Computed values

## bixbyite indium(III) oxide, lithium in an interstitial position, charge state +1
HSE06 results
distance from Li to each of its 2nd to 5th closest In neighbours: 2.66 Å
k_stretch(Li–In) for the 2nd–5th closest In atoms to Li: 2.7 eV/Å²
lithium–oxygen separation for the 5th to 6th closest neighbouring oxygen atoms: 2.66 Å
k_stretch(Li–O) for the 5th–6th nearest O: -0.8 eV/Å²